DFT (r2SCAN) predicts that Lu3NbO7 in #65 has a volume of 13.0 Å³/atom. PBE+D3(BJ) predicts that SnSSe in #186 has a volume of 22.8 Å³/atom. PET-MAD-S 1.6 (machine-learned potential) gives Li2PdAl in F-43m a longitudinal speed of sound in a polycrystal of 4.912 km/s, a transverse speed of sound in a polycrystal of 2.565 km/s and an elastic Debye temperature of 354.0 K. DFT (PBE) predicts that anatase-type SnO2 (in the ZrO2 lattice) has a lowest optical phonon at the zone centre (negative if imaginary) of 138.8 cm⁻¹.